Computed values

At the r²SCAN level, HfZrO4 (Pc) (remark: without LO-TO splitting) shows a highest phonon wavenumber at q = 0 (without LO–TO splitting) of 759 cm-1.